According to PET-MAD-S 1.6 (machine-learned potential), In3Ga3AlBN8 (space group Cm) (remark: doubtful: the cell and its end members may not have kept one structure) has a ΔE_mix vs. Cm In3Ga3Al2N8 and Cm In3Ga3B2N8 of 45.20 meV atom⁻¹.